DFT results

Crystal, Case, Functional, new Ge-H bond length in the product [angstrom]
hydrogen-terminated germanium (111) with one Ge-H bond per top-layer atom, "etch step (*Ge)SiH3 + HF(g) + H2O(g) → *GeH + H2O(g) + SiH3F(g) (HF breaking the last Si-Ge back bond, with H2O as the proton's relay), cell area 1.25 nm²", r²SCAN+rVV10, 1.54